DFT results

According to SevenNet-l3i5 (machine-learned potential), Pd3Ti3Ge2Si [Imm2] has a formation energy of -0.62 eV/atom.
According to LDA, W3TaSe8 [Pmm2] (remark: doubtful: it includes the strain energy of another functional's geometry) has a formation energy of -0.65 eV/atom.